DFT results

[rev-vdW-DF2] MnRuP2 (space group #11), biaxial ε∥ = -3%, (100) plane: volume = 11.9 Å³/atom